First-principles data

crystal, space group, case, theory, remark, result
"polar orthorhombic Hf0.5Zr0.5O2 whose cation sites are 6.25% La and 6.25% Al, with 3.12% of the O sites vacant to compensate", -, "zero stress, one Hf14Zr14La2Al2O62 special quasirandom structure (SQS)", GGA-PBEsol, not checked against measurements; the polar phase is strongly distorted, Hill-averaged bulk modulus 187 GPa; VRH shear modulus 72 GPa
gas-phase dissociative electron attachment e⁻ + AsH2Ph → AsHPh⁻ + H, -, -, PBE0-D3(BJ)//ωB97X-D3(BJ), not checked against measurements, thermochemical threshold at 0 K 1.47 eV
amorphous Si3N4 with 4.3 NH2 and 4.3 NH per nm², -, "etch step (*N)2SiF2 + HF(g) → (*N)SiF3 + *NH (HF breaking the Si-N back bond; once the site has reacted with 1 HF), at the Si that starts bonded to F at 1.59, F at 1.61, N at 1.73 and N at 1.75 Å, whose 1.73 Å bond breaks, 1.16 nm² cell", HSE06-D3(BJ)//r2SCAN+rVV10 with a CCSD(T) cluster correction, "r2SCAN+rVV10 missed its lab check on barriers; its edge-sharing tetrahedra may be unusually reactive; one patch of a glass that a learned potential made; one site of one small amorphous model; the surface is metastable, as it has a lower form", intrinsic activation barrier (referenced to the adsorbed reactants) 1.38 eV; energy of the transition state with respect to the infinitely separated reactants 1.03 eV; reverse activation energy 1.13 eV
GeSi3, P-4m2, "Er on Si's site, an ordered alloy, on the 2g site with 2 Si + 2 Ge neighbours at a mean 2.38 Å", r2SCAN with HSE06 band edges, a further charge may be stable; this method missed its lab check, maximum stable charge state 1 e; q_min (lowest stable charge state) -1 e